Calculated properties

[PET-MAD-S 1.6 (machine-learned potential)] tetragonal Ga3As2Sb (space group I-4m2, No. 119): volume = 24.8 Å³ per atom